When Re in solid solution in hafnium carbide [Fm-3m] (chemical potentials bounded by the elemental phases or spontaneous vacancy formation, competing compounds not considered) is calculated with optB86b-vdW on r2SCAN geometries (remark: the same calculation in r2SCAN missed its lab check; this route is in doubt), the activation energy for Hf-vacancy-mediated diffusion at equilibrium under Hf-rich conditions, referenced to the most stable site is 12.52 eV and the activation energy for Hf-vacancy-mediated diffusion at equilibrium under C-rich conditions, referenced to the most stable site is 11.10 eV.

We ran r2SCAN+rVV10 on rock-salt Al0.75Sc0.25N co-doped with 8.33 at.% Zn and 8.33 at.% Zr (cation basis) (zero stress, one Al28Sc12Zr4Zn4N48 special quasirandom structure (SQS)) and found that its unit-cell volume per cation site is 19.20 Å³.

When F⁻-mediated splitting of Al(NH2)2(NH3)-NHAl(NH2)2(NH3) (AlN model cluster) at its Al–N bond under aqueous conditions (3 additional explicit water molecules, 1 M etchant, pathway in which the metal first binds the incoming group) is calculated with PBE0-D3(BJ)/SMD//B3LYP-D4 (remark: this method missed its lab check; includes the metal's uptake of water; the metal may hold too few waters; forms with a further bridge, which can be much lower, were left out), the free energy of the product complex with respect to the isolated reactants at 25 °C is -112.4 kJ/mol.

We ran hybrid DFT (HSE06) on an Y_Al-V_N pair in wurtzite aluminum nitride [P6_3mc] (charge -1, spin 1, about Cs symmetry, nucleus: N with 4 Al at 1.87 to 1.94 Å, 3.56 Å from the atom with the most spin, mean of 2 alike) (remark: the ground state is unsure) and found that its principal component of A(¹⁴N) with the smallest absolute value is 12.4 MHz, its intermediate-magnitude principal value of the ¹⁴N hyperfine tensor is 12.5 MHz, its ¹⁴N HFC tensor principal value of greatest magnitude is 16.3 MHz and its core spin-polarisation contribution to the ¹⁴N Fermi contact term is -0.97 MHz.

We ran HSE06 on r2SCAN geometries on a Ga atom (with a share of the trapped electrons; neighbours O at 1.86, 1.97 and 1.97 Å; nearest metal Ga at 2.62 Å; 1.56 Å from the defect) at an O vacancy (charge 0; the missing O was bonded to 3 Ga; nearest metals Ga at 1.6 Å, Ga at 1.7 Å, Ga at 1.8 Å, Ga at 3.2 Å and Ga at 3.4 Å) in Ga2O3 in the amorphous phase (remark: such values missed their lab check; a learned potential made the glass) and found that its C_Q(⁷¹Ga) is -23.2 MHz and its asymmetry parameter η of the electric field gradient tensor is 0.62.

We ran optB88-vdW//rev-vdW-DF2 on the reaction HCHO* → HCO* + H* on Ru(0001) precovered with 1.9 (Cp) per nm² (1.59 nm² cell) (remark: the same calculation in rev-vdW-DF2 missed its lab check on clean surfaces' barriers; a reactant or product has no intact minimum) and found that its intrinsic activation energy of the surface step, from the adsorbed reactant is 0.14 eV.

When Th diffusion along the coherent interface of Ir(111) with Ru(0001) (heterointerface cell of 1:1 surface cells at 0°, Ru lattice strained to fit by 0.5% and 0.5%) is calculated with DFT (r2SCAN) (remark: this method missed its lab check; an idealized interface), the solute segregation energy from the preferred site in bulk iridium (negative for binding) is 0.00 eV.

We ran transition-state theory on r2SCAN+rVV10 on the reaction Si2H6(g) → SiH3* + SiH3* (dissociative adsorption; SiH3 goes to the In atom and SiH3 to the P atom) at two top atoms that face each other across a trough (bare In and bare P) on clean InP(110) (1.47 nm² cell) (remark: this method missed its lab check on barriers) and found that its log10 of the reaction rate per free site (s⁻¹) from the gas phase at 1 Torr and 400 °C is -0.8, its log10 of the reaction rate per free site (s⁻¹) from the gas phase at 1 Torr and 550 °C is -0.3, its log10 of the reaction rate per free site (s⁻¹) from the gas phase at 1 Torr and 700 °C is 0.0, its base-10 log of the elementary-step rate constant, in s⁻¹, from the adsorbed initial state at 400 °C is 5.1, its base-10 log of the elementary-step rate constant, in s⁻¹, from the adsorbed initial state at 550 °C is 6.3 and its base-10 log of the elementary-step rate constant, in s⁻¹, from the adsorbed initial state at 700 °C is 7.1.